Computed values

TlGaNP (R3m), at 3 GPa by DFT (PBE) (remark: doubtful) => mean Fermi velocity 7.688 10⁵ m/s